monoclinic ordered InAs0.4Sb0.6 (010) (space group Cm), 4.5 Å film; HSE; IP: 5.3 eV
monoclinic CsAuClF2 (space group C2/m); GGA-PBEsol (remark: doubtful); hole eff. mass (directional harmonic avg.): 3.678 m_e
rhombohedral HgSiO3 (space group R-3c); MACE-MPA-0 (machine-learned potential); modulus of rigidity (Hill average): 77.85 GPa; polycrystalline Young's modulus (Hill): 208.4 GPa; elastic stiffness constant C11: 378.9 GPa; elastic stiffness constant C12: 183.7 GPa; elastic stiffness constant C13: 102.7 GPa; elastic stiffness constant C33: 403.6 GPa
orthorhombic Pt5Ni (010) (space group Cmmm), 5.8 Å film; MEAM (force field); specific surface energy: 2.1 J/m^2
monoclinic CdHg5STe5 (space group Cm), neutral Te vacancy defect (VTe) (site 3 of 5), 36-atom cell, from the pure elements; HSE (remark: doubtful: it includes the strain energy of another functional's geometry); ΔEf: 1.6 eV
orthorhombic Au3Sb2 (space group Ibam), substitutional P on the Sb site (PSb), 25% P; N12; DOS within ~0.4 eV of EF: 0.422 states/eV per atom
TaIrAl (space group P-62m), Pt substituting for Ir (next to 6 Al, 2 Ir and 3 Ta), 1 in 9; v2-sregTM; DOS within ~0.4 eV of EF: 0.442 states/eV per atom
Ba2Sr2Se3Te (space group Pmmm); GGA-PBEsol; bulk modulus K: 40 GPa
orthorhombic Ga3As2Sb (110) (space group Cmc21), 4.0 Å film; r²SCAN; theoretical lowest direct band-gap energy E_dir: 2.078 eV
hexagonal BaZnGe (space group P63/mmc); r²SCAN; DOS within ~0.2 eV of EF: 0.192 states/eV per atom
scheelite TmVO4; GGA-PBEsol; unit-cell parameter a: 4.985 Å; cell parameter along the c axis: 10.98 Å; volumetric mass density: 6.911 g/cm3; average nearest-neighbor distance: 1.824 Å; min. internuclear distance: 1.725 Å
Ca2Au6Sb, (10-10) film, about 11 Å thick (on the ordered crystal's own axes), with Pt for the outermost Au; HSE12s; theoretical band-gap energy: 0.0 eV